According to DD-r2SCAN, a vacancy of O in HfZrO4 in Pc (on the O site with 2 Hf + 1 Zr neighbours at a mean 2.11 Å, net spin 0 μB at charge +2 and 1 μB at charge +1) (remark: the host also self-traps holes; such barriers missed their lab check, and real ones can be far lower) has a height of the crossing point above the initial-state minimum in the configuration coordinate diagram, hole capture at q = +1 of 2.15 eV and a ΔEb for h⁺ capture (Marcus), initial charge state +1 of 1.73 eV. According to r2SCAN, Br on O's site in monoclinic HfO2 in P21/c (on the O site with 3 Hf neighbours at a mean 2.08 Å, net spin 1 μB at charge +4 and 0 μB at charge +3) (remark: it has rearranged away from the named sites; one charge is never the lowest (negative U); one charge would lose its carrier to a band; the host also self-traps holes; such barriers missed their lab check, and real ones can be far lower) has a height of the crossing point above the initial-state minimum in the configuration coordinate diagram, hole capture at q = +3 of 0.57 eV. At the DD-r2SCAN level, Sc substituting for Si (ScSi) in α-quartz silica in P3₂21 (net spin 1 μB at charge 0 and 0 μB at charge -1) (remark: from an extrapolated curve; such barriers missed their lab check, and real ones can be far lower) shows a height of the crossing point above the initial-state minimum in the configuration coordinate diagram, hole capture at q = -1 of 0.63 eV. According to DD-r2SCAN, Si substituting for Zr (SiZr) in monoclinic zirconia (net spin 1 μB at charge +1 and 0 μB at charge 0, in a metastable form at charge 0) (remark: it has rearranged away from the named sites; the carrier changes its orbital on the way; the host also self-traps holes; from an extrapolated curve; such barriers missed their lab check, and real ones can be far lower) has a height of the crossing point above the initial-state minimum in the configuration coordinate diagram, hole capture at q = 0 of 0.00 eV. According to r2SCAN, Rh substituting for Si (RhSi) in beta-silicon nitride (net spin 0 μB at charge +1 and 1 μB at charge 0) (remark: such barriers missed their lab check, and real ones can be far lower) has a height of the crossing point above the initial-state minimum in the configuration coordinate diagram, hole capture at q = 0 of 0.01 eV and a ΔEb for h⁺ capture (Marcus), initial charge state 0 of 0.00 eV. At the HISS level, an interstitial Ir atom (Irᵢ) in gallium arsenide (GaAs) (net spin 1 μB at charge 0 and 0 μB at charge -1) (remark: the carrier changes its orbital on the way; such barriers missed their lab check, and real ones can be far lower) shows an electron capture barrier Eb (classical, CCD, initial charge state q = 0) of 0.01 eV and a Marcus electron-capture barrier, q = 0 of 0.02 eV. At the HSE06 level, a substitutional As atom (AsC) in cubic diamond (carbon) (net spin 0 μB at charge +1 and 1 μB at charge 0) (remark: from an extrapolated curve; such barriers missed their lab check, and real ones can be far lower) shows an electron capture barrier Eb (classical, CCD, initial charge state q = +1) of 0.07 eV. According to r2SCAN, Sb on Ga's site in wurtzite GaN in P63mc (net spin 0 μB at charge +2 and 1 μB at charge +1) (remark: from an extrapolated curve; such barriers missed their lab check, and real ones can be far lower) has an electron capture barrier Eb (classical, CCD, initial charge state q = +2) of 0.01 eV, a Marcus electron-capture barrier, q = +2 of 0.02 eV and a ΔEb for h⁺ capture (Marcus), initial charge state +1 of 0.66 eV. According to DD-r2SCAN, a substitutional S atom (SSi) in silicon (Si) (net spin 0 μB at charge +2 and 1 μB at charge +1) (remark: such barriers missed their lab check, and real ones can be far lower) has a height of the crossing point above the initial-state minimum in the configuration coordinate diagram, hole capture at q = +1 of 1.76 eV and a ΔEb for h⁺ capture (Marcus), initial charge state +1 of 1.56 eV. At the HISS level, Be on Si's site next to interstitial H in 4H-SiC in P63mc (on the quasi-cubic site of Si, net spin 1 μB at charge 0 and 0 μB at charge -1, in a metastable form at charge -1) (remark: from an extrapolated curve; such barriers missed their lab check, and real ones can be far lower) shows a height of the crossing point above the initial-state minimum in the configuration coordinate diagram, hole capture at q = -1 of 0.00 eV and a ΔEb for h⁺ capture (Marcus), initial charge state -1 of 0.00 eV. According to HSE06, Ag substituting for Ti (AgTi) in rutile (titanium dioxide) (net spin 1 μB at charge -2 and 0 μB at charge -3) (remark: depends on the cell's size; such barriers missed their lab check, and real ones can be far lower) has an electron capture barrier Eb (classical, CCD, initial charge state q = -2) of 0.21 eV and a Marcus electron-capture barrier, q = -2 of 0.19 eV. According to DD-r2SCAN, an O-site vacancy adjacent to Al substituting for Ga (VO–AlGa) in IGZO (InGaZnO₄) in P2/m (with its cations ordered, on the O site with 1 Ga + 3 In neighbours at a mean 2.15 Å, net spin 1 μB at charge +1 and 0 μB at charge 0, in a metastable form at charge 0) (remark: one charge is never the lowest (negative U); the pair isn't bound at some charges; such barriers missed their lab check, and real ones can be far lower) has an electron capture barrier Eb (classical, CCD, initial charge state q = +1) of 0.02 eV, a Marcus electron-capture barrier, q = +1 of 0.03 eV, a height of the crossing point above the initial-state minimum in the configuration coordinate diagram, hole capture at q = 0 of 1.54 eV and a ΔEb for h⁺ capture (Marcus), initial charge state 0 of 1.84 eV.